Calculated properties

We ran r2SCAN+DMFT at 600 K with a fixed double counting on LaFeC2 (Amm2) (double counting: fixed, bands: r2scan, kelvin: 600) (remark: with mostly assumed scattering) and found that its paramagnetic-state power factor at 600 K from dynamical mean-field theory is 0.0 μW/(cm K²) and its electronic contribution to the thermal conductivity of the paramagnetic phase at 600 K (DMFT) is 11.1 W/m-K.
When BaPbMnReO6 (Imm2) (double counting: following, bands: r2scan, kelvin: 600) is calculated with r2SCAN+DMFT at 600 K (remark: with mostly assumed scattering), the paramagnetic-state power factor at 600 K from dynamical mean-field theory is 0.6 μW/(cm K²) and the electronic contribution to the thermal conductivity of the paramagnetic phase at 600 K (DMFT) is 2.5 W/m-K.
When Mg2MnCu3Sb3 (Imm2) (double counting: fixed, bands: r2scan, kelvin: 600) is calculated with r2SCAN+DMFT at 600 K with a fixed double counting (remark: sensitive to the assumed scattering), the paramagnetic-state power factor at 600 K from dynamical mean-field theory is 14.7 μW/(cm K²).
When SrMn2GaAs3 (R3m) (j: 1.1, double counting: fixed, bands: r2scan, kelvin: 600) is calculated with r2SCAN+DMFT at 600 K with J = 1.1 eV and a fixed double counting (remark: with mostly assumed scattering, and sensitive to the k-mesh), the paramagnetic-state power factor at 600 K from dynamical mean-field theory is 1.8 μW/(cm K²).